At the r2SCAN+rVV10 level, the 180° domain wall on (31-40) in wurtzite ZnO (an IDB* with a kink every 3½ cells, whose step moves those kinks, at -2% biaxial strain across the polar axis) (remark: this method missed its lab check) shows an expansion normal to the domain wall of 9 pm.

At the r2SCAN+rVV10 level, the 180° domain wall on (11-20) in wurtzite BeO (the armchair inversion boundary, at -2% biaxial strain across the polar axis) (remark: this method missed its lab check) shows an expansion normal to the domain wall of 2 pm.

According to r2SCAN+rVV10, the (21-30) 180° domain wall in wurtzite GaN (IDB* with kinks 2.5 u.c. apart, migration step = shift of the existing kinks, +1% biaxial strain ⊥ c) (remark: this method missed its lab check) has an expansion normal to the domain wall of 5 pm.

According to r2SCAN+rVV10, the (31-40) 180° domain wall in wurtzite CuI (IDB* with kinks 3.5 u.c. apart, migration step = shift of the existing kinks, -3% biaxial strain ⊥ c) (remark: this method missed its lab check) has an expansion normal to the domain wall of -12 pm.

According to r2SCAN+rVV10, the 180° domain wall on (10-10) in wurtzite AgI (the zigzag inversion boundary IDB*) (remark: this method missed its lab check) has an expansion normal to the domain wall of -51 pm.

According to r2SCAN+rVV10, the (21-30) 180° domain wall in wurtzite CuBr (IDB* inversion domain boundary, kinks every 2½ unit cells, wall step by motion of these kinks) (remark: this method missed its lab check) has an expansion normal to the domain wall of -17 pm.

According to r2SCAN+rVV10, the (10-10) 180° domain wall in wurtzite ZnS (zigzag 180° wall with IDB* atomic structure, +2% biaxial strain ⊥ P$_s$) (remark: this method missed its lab check) has an expansion normal to the domain wall of 8 pm.